Simulation summary

Tl2ZnSe4 (I-42m) by hybrid DFT (HSE06) -> computed smallest direct gap 0.786 eV
Zn3HgCdS5 (Imm2) by DFT (PBEsol) -> computed smallest direct gap 1.041 eV
Al3InAs4 (Amm2) by DD-RSH-CAM+SOC -> computed band gap 1.84 eV
Al3La (Pm-3m) by DFT (r2SCAN) (remark: doubtful) -> density of states within about 0.2 eV of the Fermi level 0.415 states/eV per atom, mean Fermi velocity 6.565 10⁵ m/s
PdNbGe (P6_3mc) by optB86b-vdW -> computed band gap 0.00 eV
Mo2TiSi2C5 (R3m), +2% equibiaxial strain in (0001) by AM05 -> density of states within about 0.2 eV of the Fermi level 0.414 states/eV per atom
GaCu5Zr (P4/mmm) by DFT (r2SCAN) -> formation energy 0.12 eV/atom
Sc3Ir2Ni (Cmmm) by MACE-MPA-0 (machine-learned potential) (remark: without LO-TO splitting) -> highest zone-center phonon frequency 255 cm-1